According to r2SCAN+rVV10, a neutral Al atom on Ga's site in clean GaAs(001)-c(4×4)β, strained by +3.0% in its plane (1.35 nm² cell) has a mean Al–host bond length d_avg at a site in the third atomic layer of 2.53 Å, a mean Al-host bond length, fifth atomic layer of 2.48 Å, a mean length of the Al atom's bonds to the host (in the seventh atomic layer) of 2.48 Å and a mean Al–host bond length in the ninth atomic layer of 2.48 Å.